Computed values

* hafnium zirconium vanadium selenide HfZrVSe6 in R3, rhombohedral: HISS highest spin magnetic moment among all atomic sites 1.863 μB